Computed values

| formula | space group | method | largest site-resolved magnetic moment [μB] | magnetic polarization J [T] | absolute spin polarisation at the Fermi level [%] | FM stabilisation energy against the most favourable competing order [meV per magnetic atom] |
|---|---|---|---|---|---|---|
| Cu2Na2F7 | No. 15 | r2SCAN | 1.02 | 0.00 | 0.0 | -17 |